DFT results

Formula & Space group & Method & Density of states within about 0.2 eV of the Fermi energy [states/eV per atom] & G$_{VRH}$ [GPa] & Hill Young's modulus E$_H$ [GPa] & Elastic stiffness constant C$_{11}$ [GPa] & Elastic stiffness constant C$_{12}$ [GPa] & Elastic stiffness constant C$_{13}$ [GPa] \\
\hline
Ag$_2$CuAl$_2$ & #160 & DFT (PBEsol) & 0.235 & 44.74 & 118.5 & 169.3 & 82.48 & 77.12 \\